First-principles data

crystal  symmetry  functional  result
Na2Ag2USe4  C2/m  r2SCAN  hole mass (along b) 0.59 m_e; hole mass (at 12° from the normal to the ab plane) 9.1 m_e; hole mass (at 12° from a) 20 m_e
RbMgRhF6  No. 74  r2SCAN  hole mass (along a) 2.0 m_e; hole mass (along c) 41 m_e
BaRuO4  No. 14  r2SCAN  hole mass (along c) 11 m_e; hole mass (along b) 30 m_e
Ba2OSe  No. 122  r2SCAN+rVV10  hole mass (in the ab plane) 2.1 m_e; hole mass (along c) 5.5 m_e
ZnNiSnO(PO4)2  No. 62  r2SCAN+U  hole mass (along b) 1.2 m_e; hole mass (along a) 21 m_e
Tl3Fe2S4  No. 62  r2SCAN  hole mass (along b) 1.8 m_e; hole mass (along a) 5.7 m_e; hole mass (along c) 9.9 m_e
EuCm3V4O16  No. 21  r2SCAN  hole mass (along a) 5.2 m_e; hole mass (along b) 38 m_e; hole mass (along c) 47 m_e
NaAlO2  Pna21  r2SCAN  hole mass (along b) 3.7 m_e; hole mass (along c) 4.2 m_e; hole mass (along a) 7.1 m_e
C6H7ClINO4  P-1  r2SCAN+rVV10  hole mass (at 19° from the normal to the ac plane) 2.7 m_e; hole mass (at 19° from a) 6.5 m_e
SrMoF6  No. 2  r2SCAN+U  hole mass (at 2° from [101]) 35 m_e
FeICl5  No. 15  r2SCAN+U+rVV10  hole mass (along b) 1.6 m_e; hole mass (at 18° from [101]) 1.7 m_e; hole mass (at 23° from [10−1]) 4.9 m_e
C18H7F5  C2/c  r2SCAN+rVV10  hole mass (at 9° from c) 23 m_e
AlSe  No. 187  r2SCAN+rVV10  hole mass (in the ab plane) 3.2 m_e; hole mass (along c) 0.21 m_e
CsAgV2Cl8  No. 147  r2SCAN+U+rVV10  hole mass (in the ab plane) 6.5 m_e; hole mass (along c) 6.9 m_e
Cu2CdGeTe2S2  No. 5  r2SCAN  hole mass (at 21° from the normal to the ab plane) 0.30 m_e; hole mass (along b) 0.58 m_e; hole mass (at 21° from a) 1.9 m_e
Ta2O5  No. 5  r2SCAN  hole mass (at 4° from the normal to the bc plane) 0.46 m_e; hole mass (at 4° from c) 2.4 m_e; hole mass (along b) 4.4 m_e
Li4In3RhO8  No. 166  r2SCAN  hole mass (in the ab plane) 10 m_e; hole mass (along c) 15 m_e
PdS2  No. 12  r2SCAN+rVV10  hole mass (at 14° from the normal to the bc plane) 0.46 m_e; hole mass (along b) 0.85 m_e; hole mass (at 14° from c) 1.8 m_e
Rb2KLiBr4  No. 74  r2SCAN+rVV10  hole mass (along c) 3.2 m_e; hole mass (along a) 3.3 m_e; hole mass (along b) 3.6 m_e
Cu2F5  No. 2  r2SCAN  hole mass (at 14° from [101]) 4.7 m_e; hole mass (at 22° from [10−1]) 40 m_e
MgIn6Cl8  No. 148  r2SCAN+rVV10  hole mass (in the ab plane) 1.4 m_e; hole mass (along c) 3.3 m_e
NaHgCrCl6  No. 163  r2SCAN+U+rVV10  hole mass (in the ab plane) 15 m_e; hole mass (along c) 18 m_e
BaEr2Te4  No. 62  r2SCAN+rVV10  hole mass (along a) 0.24 m_e; hole mass (along c) 0.91 m_e; hole mass (along b) 1.5 m_e
PuHBrCl  R3m  r2SCAN+rVV10  hole mass (in the ab plane) 23 m_e
CaPa2MoO8  Cmmm  r2SCAN  hole mass (along a) 2.0 m_e; hole mass (along b) 2.2 m_e
CuI2Br4  P1  r2SCAN+rVV10  hole mass (at 17° from [011]) 0.17 m_e; hole mass (at 9° from [11−1]) 1.5 m_e; hole mass (at 26° from [1−11]) 10 m_e
YScO3  No. 73  r2SCAN  hole mass (along a) 2.4 m_e; hole mass (along c) 3.9 m_e; hole mass (along b) 6.4 m_e
CuFeBr2Cl2  P1  r2SCAN+U+rVV10  hole mass (at 16° from [110]) 6.8 m_e; hole mass (at 15° from [1−10]) 7.4 m_e; hole mass (at 8° from the normal to the ab plane) 14 m_e
C16H14BrNO2S2  No. 2  r2SCAN+rVV10  hole mass (at 11° from [1−10]) 2.9 m_e; hole mass (at 11° from [110]) 16 m_e; hole mass (at 11° from the normal to the ab plane) 43 m_e
CsKAuF6  No. 8  r2SCAN  hole mass (along b) 37 m_e
Y3In5S12  No. 11  r2SCAN  hole mass (along b) 1.2 m_e; hole mass (at 19° from the normal to the ab plane) 11 m_e; hole mass (at 19° from a) 17 m_e
TlSc(CO3)2  No. 15  r2SCAN  hole mass (at 12° from the normal to the bc plane) 2.7 m_e; hole mass (at 12° from c) 4.9 m_e; hole mass (along b) 6.0 m_e